crystal & symmetry & system & experimental value & method & result \\
\hline
V$_{3}$S$_{4}$(0001) surface & P6$_{3}$/m & 6.4 Å film & - & PBEsol & work function 4.8 eV \\
Zr$_{2}$CN & P4/mmm & zirconium-site hafnium (next to 6 C), 8.33% Hf & - & PBEsol & density of states within about 0.4 eV of the Fermi energy 0.253 states/eV per atom \\
cubic GaSb(110) surface & - & 4.3 Å film & - & PBEsol & surface energy σ 0.5 J/m² \\
t-HfO$_{2}$ & - & - & HfO2 (monoclinic, P21/c): band gap 5.7 eV & GLLB-SC & theoretical maximum gap around the Fermi energy 7.784 eV; theoretical HOMO-LUMO gap 7.784 eV \\
Ti$_{5}$MoN$_{6}$(100) surface & C2/m & 13.4 Å film & - & PBEsol & density of states within about 0.2 eV of the Fermi energy 0.448 states/eV per atom \\
Mn₆YGe₆ & No. 191 & - & - & PBE & volume per atom 15 A^3/atom \\
wurtzite SiGe & P63mc & (11-20) surface, 9.8 Å film, hydrogen-capped & - & HSE06@PBE & VBM depth below vacuum 4.9 eV \\
B1 InN(001) surface & - & 4.7 Å film & - & PBEsol & surface energy σ 0.9 J/m² \\